DFT results

Crystal & Space group & Case & Theory & Remark & Result \\
\hline
A15 Cr$_{3}$Si & - & Cd$_\text{Cr}$ center, 1 in every 24 substituted & HSE & - & DOS within ~0.4 eV of E$_{F}$ 0.496 states/eV per atom \\
Ru$_{3}$Ir(11-20) & P-6m2, #187 & thickness t = 5.4 Å & r²SCAN & - & computed VBM–CBM gap 0.0 eV \\
Fe$_{3}$RhCo$_{2}$(110) & P4/mmm, #123 & thickness t = 8.1 Å & r²SCAN & - & DOS within ~0.2 eV of E$_{F}$ 0.441 states/eV per atom; spin polarization near E$_{F}$ -46.55 %; maximum local spin moment 3.220 μB \\
monoclinic WO3 & P21/c & La substituting for W (site 2 of 2), 1 in 8 & r²SCAN & doubtful & cell spin magnetic moment 1 μB \\
PtSnSe(100) & Pca2$_{1}$, #29 & thickness t = 6.3 Å & r²SCAN & - & electron affinity 4.4 eV \\
HfSnS2Te2 & P2/m & sheet, 1 layer & rev-vdW-DF2 & - & formation energy -0.6 eV/atom \\
GaAlS2Se & Cm & (010) surface, 9.3 Å film & HSE & doubtful: the cells may differ in a second way, such as a distortion that only some of them made, so their differences needn't come from the stated change & computed VBM–CBM gap 3.3 eV \\
MgSc$_{2}$Sn$_{2}$ & P4/mbm, #127 & - & PET-MAD-S 1.6 (machine-learned potential) & - & G$_{VRH}$ 40.74 GPa; E$_{VRH}$ 101.7 GPa; elastic stiffness coefficient c$_{11}$ 114.3 GPa; elastic stiffness coefficient c$_{12}$ 43.58 GPa; elastic stiffness coefficient c$_{13}$ 46.56 GPa; elastic stiffness coefficient c$_{33}$ 104.8 GPa \\
Ca$_{6}$AuAg & I4/mmm, #139 & V$_\text{Ca}^{×}$ center (13-fold site), 32-atom simulation cell & HISS & - & DOS within ~0.4 eV of E$_{F}$ 0.710 states/eV per atom \\
Ti$_{7}$Nb$_{3}$Ga$_{3}$Sb$_{3}$ & P-62m, #189 & V$_\text{Sb}^{×}$ center, 32-atom simulation cell & HSE & doubtful: the average over energy may be far from the value at the Fermi level itself, and can even change the other way & DOS within ~0.4 eV of E$_{F}$ 0.584 states/eV per atom \\
BaCuBi(110) & I4$_{1}$md, #109 & thickness t = 10.0 Å & r²SCAN & - & computed direct band gap 0.498 eV \\
CaY2O4 & Cmcm & Sr substituting for Y, 1 in 8 & DFT-LDA & doubtful: it includes the strain energy of another functional's geometry & substitution energy E$_{sub}$ 4.5 eV \\
La$_{2}$ScGe$_{2}$(100) & P4/mbm, #127 & thickness t = 11.2 Å & HSE & doubtful: it includes the strain energy of another functional's geometry & specific surface energy 1.3 J m-2 \\
InGaAlP$_{3}$ & Cmc2$_{1}$, #36 & - & SevenNet-l3i5 (machine-learned potential) & - & minimum optical phonon frequency ω$_{min}$ at the Γ point (imaginary modes negative) 60.27 cm⁻¹ \\
Sr$_{3}$SbBr$_{3}$ & Pm-3m, #221 & - & r²SCAN & - & computed width of the largest electronic gap close to E$_{F}$ 1.882 eV; computed HOMO-LUMO gap 1.882 eV \\
K$_{2}$NaGaI$_{4}$ & P2/m, #10 & Ga$_\text{I}^{×}$ center (next to 2 Ga, 3 K and 1 Na), 32-atom supercell, referenced to the pure elements & GGA-PBEsol & - & defect formation enthalpy ΔH$_{f}$ 4.3 eV \\